Simulation summary

Crystal & Symmetry & Case & Method & Remark & Result \\
\hline
N in an interstitial position at the (011) twin GB of C54 TiSi$_2$ & - & one solute atom per 1.13 nm², with a the shortest axis and c the longest & RPBE & not checked against measurements & segregation energy at the most stable site, relative to an interstitial site in bulk TiSi$_2$ (negative = favourable) -0.27 eV \\
Σ5 (001) twist grain boundary in rock-salt ZrN & - & - & LAK + Landauer transport & the same calculation in r2SCAN missed its lab check on pure metals' clean boundaries & specific resistance 1.26 fΩ m²; mean electron reflection probability 57.1 %; ballistic Landauer conductance per unit area 0.4531 ×10¹⁵ S/m² \\
wurtzite ZnO & P63mc & Ga on Zn's site next to a vacancy of Zn, charge +1, spin 1, about Cs symmetry, nucleus: O with 3 Zn at 2.00 to 2.01 Å, with the most spin, mean of 2 alike & DFT-HSE06 & - & isotropic ¹⁷O hyperfine constant A$_{iso}$ -27.1 MHz; anisotropic part b of the ¹⁷O hyperfine interaction (A∥ = a$_{iso}$ + 2b) -63.1 MHz; oxygen-17 quadrupole coupling constant (QCC) -13.4 MHz; EFG asymmetry parameter η 0.01; Voronoi spin population of the atom 0.864 electrons; s-orbital spin population in the atom's PAW sphere 0.013 electrons \\
amorphous HfO2 with 6.7 OH per nm², carrying the product of O-H* + RuO4 → O-RuO3(OH)* & - & H2 adsorbed, 1.19 nm² cell & transition-state theory on optB88-vdW//r2SCAN+rVV10 & not checked against measurements; one patch of a glass that a learned potential made & Arrhenius parameter E$_a$ of molecular desorption at 250 °C 0.06 eV; base-10 logarithm of the rate constant for desorption of the intact molecule in s⁻¹ at 150 °C 11.9; base-10 logarithm of the rate constant for desorption of the intact molecule in s⁻¹ at 250 °C 12.1; base-10 logarithm of the rate constant for desorption of the intact molecule in s⁻¹ at 350 °C 12.2; base-10 logarithm of the rate constant for desorption of the intact molecule in s⁻¹ at 450 °C 12.2 \\
amorphous SiO$_2$ surface at a coverage of 4.1 OH per nm² & - & C atom (in C2H5Al; bonded to 2 H, C and Al) of the adsorbed product of the step O-H* + O-AlEt2* → (O)2AlEt* + C2H6 (earlier: AlEt3 monomer binds at O-H and loses Et as C2H6), coverage 0.69 per nm² & r2SCAN ΔSCF on r2SCAN+rVV10 geometries & its lab check passed, but had no case like this; one small patch, and a learned potential made the glass; the surface is metastable, as it has a lower form; the product may have lower forms & C 1s core-electron binding energy (CEBE) from the adsorbate-free substrate's vacuum level on a scale anchored to one measured line 290.07 eV \\
aluminum-terminated CsCl-type RuAl(100) surface after adsorption of one fluorine atom per cell & - & 142 Å² surface cell & DFT-r2SCAN & not checked against measurements; a wider cell would probably scatter more & k∥-conserving fraction of electron reflection 0.99; electron interband reflection coefficient 0.03 \\
a-Al$_2$O$_3$ with a surface OH coverage of 7.2 per nm² & - & reaction OH* + HexSH → C6H13S* + H2O (HexSH = hexanethiol), 1.11 nm² cell & ωB97M-V//r2SCAN+rVV10 & not checked against measurements; one patch of a glass that a learned potential made; the product isn't quite the equation's; the slab has a lower form & ΔE, separated reactants → separated products -0.20 eV \\
zinc-blende GaAs & F-43m & C on As's site, charge -1, no free-carrier scattering & r2SCAN + T-matrix and Boltzmann transport & this method missed its lab check on dopants that give free carriers; the defect's scattering is probably a little low & defect concentration at which κ$_{latt}$(300 K) is 10% below its defect-free value 2e+19 cm^-3; defect concentration at which κ$_{latt}$(300 K) is 50% below its defect-free value 3.8e+20 cm^-3 \\